Simulation summary

r²SCAN+rVV10 gives a surface Mg atom (bonded to 4 O, and to F and C of the adsorbate; 0.1 Å above the adsorbate-free surface's top heavy atom) beside reacted CF2 (split into CO (with O from the slab, on Mg) and 2 × F (on Mg)) on bare MgO(100) (coverage 0.71 per nm²) (remark: other products may be lower) a shortest bond length Mg-O of 2.03 Å, a longest bond length Mg-O of 2.16 Å, a bond length Mg-F (to the adsorbate) of 2.22 Å and a bond length Mg-C (to the adsorbate) of 2.35 Å.